DFT results

the aqueous cleavage of the Si-Cl bond of Si(OH)3-Cl by HF2⁻ (3 further explicit waters, etchant at 1 mol/L, an alternative to the lowest path found, direct path with no adduct) was studied in LC-ωPBE-D3(BJ)/SMD//B3LYP-D4 (remark: this method missed its lab check), where its Gibbs free energy barrier at 25 °C (largest rise from the reactants or any preceding minimum) equals 43.3 kJ/mol.
Within LAK + defect scattering theory, Re on Si's site in TiSi2 in Fddd (with a the shortest axis and c the longest) (remark: not checked against measurements) is found to have an isotropic average of the dilute-limit defect resistivity per at.% of 26.5 μΩ cm per at.%.
a Si dangling bond (backed by one Ge, one O and one Si) with added NH2 near the interface of HfO2/SiO2 on Si0.75Ge0.25(001) strained to Si (0.6 Å below interface 1 on the Si$_{0.75}$Ge$_{0.25}$ side, top SiO$_{2}$/Si$_{0.75}$Ge$_{0.25}$(001) interface) was studied in DFT (r2SCAN) (remark: one site in one model; the site was built around H, so may be tight; a lower structure may be missing; not checked against measurements), where its passivation reaction energy (negative if exothermic) exchanging atoms with N2 molecules and H2 molecules (Fermi level at mid-gap of Si0.75Ge0.25) equals -2.46 eV and its passivation reaction energy (negative if exothermic) from NH3, releasing 1/2 H2 (Fermi level at mid-gap of Si0.75Ge0.25) equals -1.47 eV.
the gas-phase oxidative addition MoCp2 + H2O → MoHCp2(OH) was studied in PW6B95-D3(BJ)//ωB97X-D3(BJ) (remark: the same calculation in ωB97M-V missed its lab check on activation energies), where its TS enthalpy relative to isolated reactants (triplet surface, T = 298 K) equals 139.0 kJ/mol.